Task: estimate the MACE-MPA-0+D3(BJ) (machine-learned potential) result for ordered BiTe₀.₅Se₀.₅ in P3m1 (+1.5% (0001) biaxial strain).
Answer: strain energy 2.528 meV per atom and average in-plane stress (σ_xx + σ_yy)/2 (tensile > 0) 0.848 GPa

Q: What does r2SCAN give for ordered Sn₀.₂₅Ge₀.₁₂₅Si₀.₆₂₅ in Pm (+4.5% biaxial strain in (100), no Poisson relaxation)?
A: The strain energy is 50.23 meV per atom and the average in-plane stress (σ_xx + σ_yy)/2 (tensile > 0) is 6.796 GPa.

Task: estimate the GFN1-xTB (tight binding) result for scandium gallium oxide (ScGa₃O₆) in R3 (+1.5% axial strain in the [11-20] direction).
Answer: strain energy 0.916 meV per atom and uniaxial normal stress (compression negative) 1.946 GPa

Q: What does MACE-MPA-0 (machine-learned potential) give for BiSbAs₂O₁₀ in P-1 (+2% biaxial strain in (100), no Poisson relaxation)?
A: The strain energy is 5.049 meV per atom and the average in-plane stress (σ_xx + σ_yy)/2 (tensile > 0) is 2.619 GPa.

Task: estimate the PET-OMat-S (machine-learned potential) result for hexagonal InN (-3% (10-10) biaxial strain).
Answer: strain energy 19.39 meV per atom and average in-plane stress (σ_xx + σ_yy)/2 (tensile > 0) -6.454 GPa

Task: estimate the SCAN result for ordered PbS₀.₅Se₀.₅ in P4/mmm (-2.4% (001) biaxial strain).
Answer: strain energy 16.57 meV per atom and average in-plane stress (σ_xx + σ_yy)/2 (tensile > 0) -4.064 GPa

Task: estimate the CHGNet 0.3.0 (machine-learned potential) result for ordered Si₀.₂₅Ge₀.₇₅O₂ in C2 (uniaxially strained by +3% along [100], zero transverse strain).
Answer: strain energy 1.723 meV per atom and uniaxial normal stress (compression negative) 1.242 GPa

Q: What does PET-OMat-S (machine-learned potential) give for Mn2Fe2PdNi3 in P4mm (+0.75% uniaxial strain along [001])?
A: The strain energy is 0.224 meV per atom and the uniaxial normal stress (compression negative) is 0.709 GPa.

Q: What does PBEsol give for an isolated sheet of bismuth chloride (BiCl₃) (in-plane strain: +1.2%, biaxial)?
A: The strain energy is 0.527 meV per atom and the average in-plane stress (tensile positive) is 0.211 N/m.

Task: estimate the LDA result for O1-NiO₂ in P-3m1 (+1.5% (0001) biaxial strain).
Answer: strain energy 5.811 meV per atom and average in-plane stress (σ_xx + σ_yy)/2 (tensile > 0) 6.616 GPa

Task: estimate the PET-OMAD-S (machine-learned potential) result for ordered Ge₀.₃₁₂₅Si₀.₆₈₇₅ in Pm (+2% (010) biaxial strain).
Answer: strain energy 8.997 meV per atom and average in-plane stress (σ_xx + σ_yy)/2 (tensile > 0) 3.376 GPa

Task: estimate the MACE-MPA-0 (machine-learned potential) result for NdLaCo₁₀ intermetallic in Pmmm (-1% (100) biaxial strain).
Answer: strain energy 1.503 meV per atom and average in-plane stress (σ_xx + σ_yy)/2 (tensile > 0) -1.702 GPa